First-principles data

We ran HSEsol on the (110) surface of tetragonal intermetallic Co2Pd2Ni in I4mm (film 7.4 angstroms in thickness) and found that its net moment is 1.11 μB per atom.
When a (11-20)-cut slab of lanthanum palladium copper oxide (La2PdCuO6) (≈8-Å-thick layer) is calculated with MGGAC, the net moment is 0.06 μB per atom.
When the (110) surface of MnFe2Ni in P4mm (6.9 Å film) is calculated with HSE, the net moment is 2.66 μB per atom.
When the (110) surface of tetragonal manganese bismuth oxide (MnBiO4) in I4_1/amd (film 7.7 angstroms in thickness) is calculated with HISS, the net moment is 0.33 μB per atom.
When a two-dimensional structure of monoclinic titanium manganese selenide (TiMnSe4) in C2/m (layer count 2) is calculated with vdW-DF, the net moment is 0.50 μB per atom.
We ran r²SCAN on the (100) surface of orthorhombic cobalt silicide (Co3Si) in Pmmn (film 4.0 angstroms in thickness) and found that its net moment is 1.26 μB per atom.
When the (100) surface of tetragonal UCuPO in P4/nmm (film 3.7 angstroms in thickness) is calculated with rVV10, the net moment is 0.50 μB per atom.
When a two-dimensional structure of monoclinic vanadium tin platinum sulfide (VSn2PtS8) in Cm (layer count 2) is calculated with HSE06+D3(BJ), the net moment is 0.08 μB per atom.
When a (11-20)-cut slab of KIrF6 (potassium hexafluoroiridate(V)) (ca. 8 Å thick, in the ordered crystal's own setting, outermost F sites occupied by Cl) is calculated with HISS, the net moment is 0.25 μB per atom.
When Ag2Cu2TeO6 in C2/m is calculated with GGA-PBEsol (remark: not the ground state), the net moment is 0.17 μB per atom.
When monoclinic calcium manganese mercury oxide (Ca4MnHgO6) in C2/m is calculated with r²SCAN+rVV10, the net moment is 0.42 μB per atom.
When the (110) surface of tetragonal intermetallic Ru2CoCuAl2 in P4/mmm (film 6.1 angstroms in thickness) is calculated with r²SCAN (remark: doubtful), the net moment is 0.40 μB per atom.
We ran r²SCAN on the (001) surface of tetragonal vanadium silver sulfide (V4AgS8) in I-4m2 (film 14.4 angstroms in thickness) and found that its net moment is 0.40 μB per atom.
We ran GGA-PBEsol on monoclinic iron cobalt antimonide (Fe2Co3Sb4) in Cm and found that its net moment is 0.45 μB per atom.
We ran HSE on monoclinic intermetallic Co5IrCu2Al6 in Pm and found that its net moment is 0.62 μB per atom.
We ran HSE12s on a (100) film of CaVO3 (about 8 Å thick, with Se for the outermost O) and found that its net moment is 0.20 μB per atom.
When the (110) surface of tetragonal intermetallic Fe4CoPd2Ni in P4mm (film 7.5 angstroms in thickness) is calculated with GGA-PBEsol, the net moment is 1.85 μB per atom.
We ran r²SCAN+D3(BJ)-ATM on the (010) surface of monoclinic strontium vanadium oxide (SrVO3) in P2_1/m (film 4.0 angstroms in thickness) and found that its net moment is 0.20 μB per atom.
When the (001) surface of monoclinic intermetallic Fe3Co2Pt4 in C2/m (film 15.0 angstroms in thickness) is calculated with r²SCAN, the net moment is 1.65 μB per atom.
When the (110) surface of cubic intermetallic ScCoPdAl in F-43m (film 8.7 angstroms in thickness) is calculated with mBEEF, the net moment is 0.27 μB per atom.
When trigonal barium iron zinc oxide (Ba3Fe2ZnO9) in P-3m1 is calculated with GGA-PBEsol, the net moment is 0.41 μB per atom.
When the (110) surface of HfCrFeAl in F-43m (8.6 Å film) is calculated with DFT-LDA (remark: doubtful), the net moment is 0.79 μB per atom.
We ran PBEsol+U on ErMn2Ge2 in I4/mmm and found that its net moment is 1.27 μB per atom.
We ran r²SCAN on the (110) surface of cubic manganese rhodium cobalt silicide (MnRhCoSi) in F-43m (film 8.1 angstroms in thickness) and found that its net moment is 1.28 μB per atom.
We ran SOGGA on cubic iron sulfide (Fe9S8) in Fm-3m (remark: doubtful) and found that its net moment is 0.48 μB per atom.
We ran r²SCAN+rVV10 on the (11-20) surface of rhombohedral intermetallic Co2Pt2Ni3 in R-3m (film 6.5 angstroms in thickness) and found that its net moment is 1.05 μB per atom.
When a sheet of VSn2S2Se4 in Cm (1 layer) is calculated with r²SCAN+D3(BJ), the net moment is 0.11 μB per atom.
We ran r²SCAN on orthorhombic titanium iron arsenide (Ti4Fe2As3) in Amm2 and found that its net moment is 0.45 μB per atom.
When monoclinic intermetallic MnCoPdAu6 in Cm is calculated with HISS, the net moment is 0.75 μB per atom.
When a two-dimensional structure of monoclinic hafnium tantalum vanadium sulfide (HfTaV2S8) in P2/m (layer count 2) is calculated with rev-vdW-DF2, the net moment is 0.20 μB per atom.
We ran r²SCAN on a (100)-cut slab of magnesium manganese germanide (MgMnGe) (≈8-Å-thick layer) and found that its net moment is 1.10 μB per atom.
We ran r²SCAN on the (100) surface of Fe3PtNi2 in Pmma (3.6 Å film) and found that its net moment is 1.88 μB per atom.